| formula | symmetry | system | method | remark | result |
|---|---|---|---|---|---|
| rhombohedral ordered Hg0.2Cd0.8Se0.2Te0.8 | R3m | +0.75% isotropic strain within the (0001) plane | DFT-r2SCAN | - | strain normal to the (0001) plane -0.614 % |
| tetragonal Ag1 Sn3 | P4/mmm | - | DFT-PBEsol | - | density of states within about 0.2 eV of the Fermi level 0.451 states/eV per atom; shear modulus (Hill average) 7.49 GPa; Young's modulus (Hill average) 21.56 GPa; elastic constant C13 58.24 GPa; Drude plasma energy (mean over directions) 8.621 eV; resistivity times mean free path, ρλ (mean over directions) 8.431 10⁻¹⁶ Ω m² |
| monoclinic ordered BeZn0.5Cd0.5Se2 | Pc | - | r2SCAN+D3(BJ) | doubtful: it includes the strain energy of another functional's geometry | energy of mixing from BeZnSe2 and BeCdSe2 in the Pna21 structure 6.346 meV/atom |
| Pb4GeSe2Te3 | R3m | - | DFT-HSE06 | - | calculated band gap 0.80 eV |
| hexagonal La1 Se2 Tl1 | P63/mmc | - | DFT-PBEsol | - | lowest optical phonon at the zone centre (negative if imaginary) 34.18 cm⁻¹; mean electronic relative permittivity 8.074; mean lattice thermal conductivity at 300 K 1.101 W/(m K); lattice thermal conductivity across the c axis at 300 K 1.264 W/(m K); lattice thermal conductivity along the c axis at 300 K 0.775 W/(m K); mean lattice thermal conductivity at 300 K with a single isotope of each element 1.106 W/(m K) |
| Cd3BiClI2 | Pm | - | DFT-r2SCAN | - | volume 39.1 Å³ per atom |
| monoclinic Ag1 B1 Se2 | C2/m | - | r2SCAN+D3(BJ) | - | calculated band gap 0.00 eV |
| orthorhombic Mg1 O5 Si2 | Cmcm | - | DD-RSH-CAM+SOC | - | calculated band gap 8.62 eV |